Calculated properties

1. hexagonal titanium silicide (Ti3Si) (space group P6_3/mmc, no. 194): r²SCAN intermediate principal plasma energy normalized to the largest 0.72, α_sol (flat surface) 41 %, visible light transmittance of a film 200 nm thick 0.00 %, plasmonic quality factor −ε1/ε2 at 555 nm 0.07, reflectance at 555 nm 58 %, difference in %R between polarizations (λ = 555 nm) 2 points
2. Mg4Pd4GeSb3 (space group P-43m): r2SCAN+rVV10 difference in %R between polarizations (λ = 633 nm) 0 points, color coordinate difference a* − b* -13
3. CaZnPt2O6 (space group Cmmm): r²SCAN shear elastic modulus 50 GPa, Young's modulus E 139 GPa
4. orthorhombic lithium holmium fluoride (Li3Ho4F15) (space group Pmma, no. 51): r²SCAN density 5.61 g/cc, energy above the convex hull of competing phases 70 meV/atom
5. trigonal AlZnRb2As2Br (space group P3m1, no. 156): r²SCAN magnetic moment 0.00 μB per atom
6. rhombohedral La2NaSi2SBr (space group R3m, no. 160): PBEsol shear elastic modulus 20 GPa, Young's modulus E 52 GPa
7. triclinic TiCu2Na4GeO8 (space group P-1, no. 2): r2SCAN+U (remark: without LO-TO splitting) ω_max(Γ) 643 1/cm
8. ilmenite-type SnMgO3: DD-r2SCANH with spin-orbit coupling DD-r2SCANH minimum direct gap minus fundamental gap 0.21 eV